We ran PBEsol ΔSCF on r2SCAN+rVV10 geometries on a C atom (in C14H17Ru; bonded to H and 2 C, and to Ru of the surface) of reacted Ru(EtCp)2 (split into C14H17Ru (on Al and Ru) and H (on Ru)) on bare (110) face of RuAl (coverage = 1.00/nm2) (remark: not checked against measurements; other products may be lower) and found that its core-level C 1s binding-energy shift (relative to C bonded to H, 2 C and Ru in gaseous Ru(EtCp)2, 1.43, 1.43 and 2.18 Å from its heavy neighbours, after adding the adsorbate-free surface's work function) is -1.24 eV.

When a C atom (in C2H6Al; bonded to 3 H and Al, and to Mo of the surface) of the adsorbed product of the step AlMe3 → AlMe2* + Me* on clean (110) surface of molybdenum (coverage = 0.89/nm2) is calculated with PBEsol ΔSCF on r2SCAN+rVV10 geometries (remark: not checked against measurements; the product may have lower forms), the core-level C 1s binding-energy shift (relative to C bonded to 3 H and Al in gaseous AlMe3, after adding the adsorbate-free surface's work function) is -1.25 eV.

When a C atom (in C8H10O2Ru; bonded to 3 C and Ru; one of 2 alike) of reacted tricarbonyl(2,3-dimethylbutadiene)ruthenium (split into C8H10O2Ru (on W) and CO (on W)) on bare W(110) (coverage 0.88 per nm²) is calculated with r2SCAN ΔSCF on r2SCAN+rVV10 geometries (remark: not checked against measurements; other products may be lower; a charge-transfer final state, so the main line may lie higher), the core-level C 1s binding-energy shift (relative to C bonded to 3 C and Ru in gaseous Ru(dmbd)(CO)3, after adding the adsorbate-free surface's work function) is -1.34 eV and the final-state (screening) part of the C 1s shift (relative to C bonded to 3 C and Ru in gaseous Ru(dmbd)(CO)3, after adding the adsorbate-free surface's work function) is -1.92 eV.

When a C atom (in C3H8ClOSi; bonded to 2 H and 2 C) of the adsorbed product of the step O-Si(nPr)Cl2* + H2O → O-Si(nPr)Cl(OH)* + HCl (earlier: Si(nPr)Cl3 binds at O-H and loses Cl as HCl) on α-cristobalite SiO2(101) with 4.9 single silanols per nm² (coverage 0.61 per nm²) is calculated with PBEsol ΔSCF on r2SCAN+rVV10 geometries (remark: not checked against measurements; the product may have lower forms), the core-level C 1s binding-energy shift (relative to C bonded to 2 H and 2 C in gaseous Si(nPr)Cl3) is -0.76 eV.